r²SCAN+rVV10 run on vacancy-compensated Ca-doped Hf₀.₂₅Zr₀.₇₅O₂ (monoclinic, P21/c) with 6.25% Ca on cation sites and 3.12% vacancies on O sites, 0 GPa, Zr₂₃Hf₇Ca₂O₆₂ quasirandom supercell, single configuration finished: effective coordination number of Ca = 5.8, mean bond length of Ca = 2.279 Å, effective coordination number of Zr = 6.5, mean bond length of Zr = 2.134 Å, effective coordination number of Hf = 6.7, mean bond length of Hf = 2.129 Å